| Formula | Case | Functional | Remark | Nuclear quadrupole coupling constant C_Q of ¹⁷O [MHz] |
|---|---|---|---|---|
| amorphous InGaZnO4 quenched at 3 K/ps | O atom (bonded to 1 In, 2 Ga and 1 Zn; 2.64 Å from the defect) at an O vacancy holding one H (charge -1; as H on metal; the missing O was bonded to 2 Ga and 2 Zn; nearest metals Zn at 1.3 Å, Zn at 1.6 Å, Ga at 2.3 Å, In at 2.8 Å and Ga at 3.2 Å) | HSE06 on r2SCAN geometries | such values missed their lab check; a learned potential made the glass; it may ionize in a larger cell; metals trap two of the electrons, and in HSE06 such forms are almost never as stable as charge +1 | 3.74 |